First-principles data

(100) silicon carbide surface in F-43m, 19.6 Å slab, relaxed in the 1×1 cell, cut between atomic planes 1.09 Å apart, with Si outermost on one side and C on the other by DFT-r2SCAN (remark: may depend on the slab's thickness; on a k-mesh that may miss the band edges) => calculated slab bandgap with surface states 0.00 eV